{"formula": "HgCdSTe", "sg": "P-4m2", "case": "P substituting for S, 1 in 8", "xc": "DFT (PBE)", "substitution energy [eV]": 1.32}